Simulation summary

Formula  Symmetry  Functional  Elastic-constant Debye temperature T_D [K]
Fr3KBr2Cl2  Cmmm, #65  HSE06  108.7
Cd5S3SeTe  Imm2, #44  PBEsol  193.5